Simulation summary

Compound, Symmetry, Case, experiment, Theory, Remark, Result
IrSn₂ (110) surface, Fm3̄m, d_slab = 11.2 Å, -, DFT (LDA), doubtful: it includes the strain energy of another functional's geometry, surface formation energy 1.2 J m⁻²
beta-AuSe, C2/m, "(010) surface, 5.6 Å film", -, DFT-r2SCAN, -, WF 4.8 eV
TiC, P6₃/mmc, "neutral Ti vacancy, C-rich limit, 32-atom supercell", -, PET-OMat-S (machine-learned potential), -, E_f 7.1 eV
LiFe2ZnAs2, Pmma, -, -, DFT-PBEsol, -, atomic volume 14 Å³/atom
ordered Zr₀.₅Ti₀.₅N, P4/mmm, -, -, AM05, -, N(E) within ~0.4 eV of E_F 0.428 states/eV per atom
alpha-PbO2-type SnO₂, -, -, "SnO2 (rutile, P42/mnm): formation enthalpy -138.8 kcal/mol", DFT-r2SCAN, -, E_f -1.9 eV per atom
ordered BaI₀.₂₅Cl₁.₇₅, Pm, -, -, DFT-r2SCAN, -, bulk modulus K 33 GPa
Pd₇PtGe₄Si₄, Pm, -, -, DFT-PBEsol, -, ρ 9.148 g/cc; avg. NN distance r_NN 2.456 Å; cell angle beta (conventional cell) 90.13 degrees; mean separation ⟨d⟩ between platinum and its 10 closest neighbors 2.670 Å; mean separation ⟨d⟩ between palladium and its 10 closest neighbors 2.694 Å
SrCaBr3Cl, R3m, -, -, DFT-PBE, -, m_h* (harmonic average over directions) 0.913 m0
NaBiS₂ (112̄0) surface, R3̄m, d_slab = 8.0 Å, -, HSE06@PBE, -, ionization energy 5.2 eV
ZnGeN₂, R3m, -, -, DFT-PBE, -, bulk modulus K 145 GPa
ScSbSeTe2, R3m, "sheet, 1 layer", -, PBE+D3(BJ), doubtful, EA 4.8 eV
VSiC₂, P3m1, "Ga incorporated on the Si sublattice, 1/9 substitution", -, DFT-PBE, -, substitution energy E_sub 1.1 eV
w-BN, P63mc, "neutral N vacancy, 36-atom cell", -, DFT-PBEsol, -, average nearest-neighbor outward relaxation at the defect site 0.033 Å; greatest distance moved by any host atom 0.091 Å
LaYAl₂O₆, R32, "Sn incorporated on the Al sublattice, 1/8 substitution", -, PET-OMat-S (machine-learned potential), -, substitution energy E_sub 5.5 eV
Mn₂AlSb (100) surface, P2₁, d_slab = 14.8 Å, -, DFT-PBE, -, N(E) within ~0.2 eV of E_F 0.690 states/eV per atom; spin polarisation in the vicinity of the Fermi level -41.53 %; largest single-site spin moment (m_max) 3.292 Bohr magnetons
BiSb₃Se₂Te₄, Pm, -, -, TASK, -, electron band mass 0.20 m0
ordered GeS₀.₅Te₀.₅, Cm, "neutral Ge vacancy (6-fold site), 36-atom supercell", -, DFT-PBE, -, computed largest energy gap near the Fermi level 0.740 eV; computed energy gap between occupied and unoccupied states 0.000 eV
K2TaNbO6, P4/mmm, "neutral O vacancy (next to 2 Nb), 30-atom cell", -, DFT-PBEsol, doubtful, net spin magnetization integrated over the cell 0.412 Bohr magnetons; largest single-site spin moment (m_max) 0.069 Bohr magnetons
vacancy-ordered double perovskite K₂PtBr₆ (111) surface, -, d_slab = 12.2 Å, -, DFT-PBE, -, EA 4.9 eV
rock-salt NaBr, Fm-3m, -, band gap 7.7 eV (single crystal), GW (G₀W₀@PBE), -, computed energy band gap 6.8 eV
TiGeSi, Fdd2, "(100) surface, 3.7 Å film", -, DFT-r2SCAN, -, WF 4.0 eV
Mo4Re, C2/m, "(100) surface, 12.7 Å film", -, DFT-PBEsol, -, N(E) within ~0.2 eV of E_F 0.843 states/eV per atom
GeSiO4, Cmmm, "(010) surface, 9.2 Å film", -, HSE03, -, EA 5.0 eV
SnSiO4, Pc, -, -, HSE06@PBE, -, computed energy band gap 4.9 eV
HfSnS4, Imma, "neutral H interstitial, 24-atom cell", -, RPBE, -, computed largest energy gap near the Fermi level 0.531 eV; computed energy gap between occupied and unoccupied states 0.000 eV
WSSe, P-3m1, "sheet, 2 layers", -, HSE06@PBE, -, EA 3.1 eV
L12 Pd₃Fe (111) surface, Pm3̄m, d_slab = 6.7 Å, -, DFT-PBE, -, surface formation energy 1.4 J m⁻²
Sb₂Se₃, Pnma, -, "a = 11.68 Å (300 K, on the paper's own axes), density 5.81 g/cm³ (orthorhombic)", PBE+D3(BJ), -, lattice parameter a 11.69 Å; cell length b 3.992 Å; unit-cell edge length c 11.33 Å; ρ 6.036 g/cc; avg. NN distance r_NN 2.688 Å; average spacing between adjacent layers 5.846 Å
ordered Hf₀.₂₅Zr₀.₂₅Ti₀.₅O₂, C222, -, -, DFT-PBEsol, -, computed energy band gap 2.2 eV
ordered NbWS₃.₅Se₀.₅, P3m1, -, -, PBE+D3(BJ), -, lattice parameter a 3.236 Å; unit-cell edge length c 24.21 Å
AuCu3-type YIn₃ (111) surface, -, d_slab = 10.5 Å, -, DFT-PBEsol, doubtful, N(E) within ~0.2 eV of E_F 0.484 states/eV per atom